Calculated properties

Crystal	Symmetry	Case	Method	Remark	Result	expt.
NdAl3B4O12	R32	-	DFT (PBEsol)	-	largest on-site spin moment 2.888 μ_B	-
CrB-type YSi	Cmcm	(001) surface, 5.7 Å film	v2-sregTM	-	work function 3.21 eV	-
Mg2IrSi2	P4/mbm	-	HSE06 hybrid DFT	-	calculated Eg 0.00 eV	-
MnFe2PdNi2	P4mm	-	DFT (PBEsol)	-	minimum optical phonon frequency ω_min at the Γ point (imaginary modes negative) 95.29 1/cm	-
wurtzite AlAs	-	-	r2SCAN meta-GGA	-	reciprocal of the direction-averaged inverse hole effective mass 0.338 m0; isotropic shear modulus μ (Hill approximation) 43.74 GPa; Young's modulus (Voigt–Reuss–Hill average) 110.1 GPa; c11 140.2 GPa; c12 50.97 GPa; c13 34.84 GPa	AlAs (F-43m): shear modulus = 42.4 GPa, Young's modulus = 116 GPa
AuGaSe2	Cc	neutral Ga vacancy, 32-atom cell, from the pure elements	PET-OMat-S+D3(BJ) (machine-learned potential)	-	E_f 2.93 eV	-
CoAgCu	C2/m	-	DFT (PBEsol)	-	density of states N(E) averaged over approximately EF ± 0.2 eV 0.798 states/eV per atom; spin polarization ratio near the Fermi energy -58.71 %; isotropic shear modulus μ (Hill approximation) 45.77 GPa; Young's modulus (Voigt–Reuss–Hill average) 125.2 GPa; largest on-site spin moment 1.630 μ_B; isotropic Poisson ratio (VRH) 0.367	-
ZrTi3C2S2	P3m1	neutral C-on-S antisite defect (next to 6 Ti), periodic cell with 32 atoms	HSE06 hybrid DFT	-	density of states N(E) averaged over approximately EF ± 0.4 eV 0.235 states/eV per atom	-
omega-phase Ti	-	(10-11) surface plane, 11.4 Å thin film	DFT (PBEsol)	-	E_surf 2.21 J/m²	Ti (P63/mmc): mean surface energy = 1.7 J/m²
Ba8Au2AgP	P2/m	neutral Au vacancy, periodic cell with 24 atoms	TM	-	density of states N(E) averaged over approximately EF ± 0.4 eV 1.056 states/eV per atom	-
Nb8AsP7	P1	neutral P-on-Nb antisite (site 5 of 5), 32-atom cell	r2SCAN meta-GGA	-	calculated energy of the lowest unoccupied state relative to the highest occupied state 0.000 eV	-
CoPdCuSn	P3m1	-	HSE06 hybrid DFT	-	density of states N(E) averaged over approximately EF ± 0.2 eV 0.293 states/eV per atom; average Fermi velocity 4.430 10⁵ m/s	-
YCo2Ge2	P4/nmm	-	DFT-LDA	-	density of states N(E) averaged over approximately EF ± 0.2 eV 0.794 states/eV per atom	-
RbBr2Cl	Cm	-	DFT (PBEsol)	-	b-axis lattice constant 5.103 Å; ρ_calc 2.894 g/cm3; average nearest-neighbor distance ⟨dNN⟩ 2.666 Å; conventional-cell β 95.25 degrees; shortest interatomic distance 2.461 Å	-
Ba3TaN3	Cmcm	-	HSE06 hybrid DFT	-	effective mass of electrons 0.48 m0	-
Ni3InAl2	P4/mmm	(110) surface, 6.2 Å film	DFT (PBEsol)	-	E_surf 1.53 J/m²	-
A15 Nb3Al	-	Rh-for-Al substitution, substitution level 1/8	MS1	doubtful: it includes the strain energy of another functional's geometry	substitutional energy -0.77 eV	-
La4BiAsPTe	P2/m	-	r2SCAN+SOC	doubtful: it includes the strain energy of another functional's geometry	excess enthalpy over a mechanical mixture of P2/m La4BiAs2Te and P2/m La4BiP2Te 0.226 meV per atom	-
CdAl4Sb4S	R3m	(11-20) surface plane, 4.3 Å thin film	HSE06 hybrid DFT	-	calculated Eg 2.26 eV	-
Ag3Hg2In3Te8	P-4	-	DFT (PBEsol)	-	calculated energy of the lowest unoccupied state relative to the highest occupied state 0.000 eV	-
Hf5Zr2N2	C2/m	B-for-N substitution, substitution level 1/8	r2SCAN meta-GGA	-	lattice parameter a 10.27 Å; b-axis lattice constant 4.487 Å; cell parameter along the c axis 7.252 Å; ⟨dNN⟩ (dopant site, 6-fold coordination) 2.323 Å; relative change in mean atomic volume 1.111 %	-
Pd3Ag2Sn	Cmmm	-	DFT (PBEsol)	-	density of states N(E) averaged over approximately EF ± 0.2 eV 0.259 states/eV per atom; isotropic shear modulus μ (Hill approximation) 50.84 GPa; Young's modulus (Voigt–Reuss–Hill average) 137.2 GPa; isotropic Poisson ratio (VRH) 0.350; vL (polycrystal) 4.420 km s⁻¹; isotropic aggregate VS 2.124 km s⁻¹	-
Nb2W2S5Te3	P3m1	neutral S-on-Te antisite defect (site 2 of 3), 36-atom supercell, referenced to the pure elements	PET-OMat-S (machine-learned potential)	doubtful: it includes the strain energy of another functional's geometry	E_f -1.18 eV	-
InAl3P2Sb2	Cmm2	neutral Al-on-In antisite defect, 32-atom supercell, referenced to the pure elements	r2SCAN+rVV10	doubtful: it includes the strain energy of another functional's geometry	E_f -0.38 eV	-